DFT results

Na9Ni5Sn5O19 (space group P1, #1)
functional: r²SCAN+U
density: 5.41 g/cm³
energy above competing phases: 31 meV/atom

ZnBe2O3 (space group Cmc2_1, #36)
functional: r²SCAN+rVV10
density: 4.47 g/cm³
energy above competing phases: 17 meV/atom
cohesive energy: 5.55 eV/atom

PaTe3 (space group P2_1/m, #11)
functional: optB86b-vdW
density: 8.04 g/cm³
states at Fermi level: 0.86 per eV per atom

Ni12Ir4Ge10BAs5 (space group P1, #1)
functional: r²SCAN-L
density: 9.46 g/cm³
states at Fermi level: 0.39 per eV per atom

MgPd2As (space group Pnma, #62)
functional: r²SCAN
density: 7.78 g/cm³
energy above competing phases: 15 meV/atom
cohesive energy: 3.77 eV/atom
states at Fermi level: 0.27 per eV per atom

ordered Ga0.25Al0.75N (space group Pmn2_1, #31)
functional: r²SCAN
density: 4.03 g/cm³
energy above competing phases: 2 meV/atom
cohesive energy: 5.48 eV/atom

Sc2IrO6 (space group P4_2/mnm, #136)
functional: r²SCAN
density: 5.98 g/cm³
energy above competing phases: 47 meV/atom
cohesive energy: 6.00 eV/atom

NaTh2Ga2Ge2N2 (space group P-3m1)
functional: r²SCAN
density: 6.94 g/cm³
energy above competing phases: 6 meV/atom
cohesive energy: 4.94 eV/atom
states at Fermi level: 0.27 per eV per atom

CsSnGeSiP3 (space group C2/m, #12)
functional: r²SCAN+rVV10
density: 3.88 g/cm³
energy above competing phases: 33 meV/atom
cohesive energy: 3.70 eV/atom

Co3Au3HgSn4 (space group C2/m)
functional: r²SCAN
density: 11.96 g/cm³
energy above competing phases: 180 meV/atom
cohesive energy: 3.34 eV/atom
states at Fermi level: 0.35 per eV per atom

PbGe3O8 (space group P-3m1)
functional: r²SCAN+rVV10
density: 7.13 g/cm³
energy above competing phases: 83 meV/atom
cohesive energy: 4.78 eV/atom

CsLiZnGeP4 (space group I-4)
functional: r²SCAN+rVV10
density: 3.45 g/cm³
cohesive energy: 3.23 eV/atom

Mg8MoSn7Sb15I (space group P1, #1)
functional: r²SCAN+rVV10
density: 4.64 g/cm³
energy above competing phases: 147 meV/atom
cohesive energy: 2.87 eV/atom

MgAl7Sb8 (space group F-43m)
functional: r²SCAN
density: 4.11 g/cm³
energy above competing phases: 55 meV/atom
cohesive energy: 3.19 eV/atom
states at Fermi level: 0.34 per eV per atom

CaAcAlHfO6 (space group Pc)
functional: r²SCAN
density: 7.73 g/cm³
energy above competing phases: 44 meV/atom
cohesive energy: 6.85 eV/atom

Ti3Os4Si (space group Im-3m, #229)
functional: r²SCAN
density: 13.77 g/cm³
energy above competing phases: 11 meV/atom
cohesive energy: 7.14 eV/atom
states at Fermi level: 0.07 per eV per atom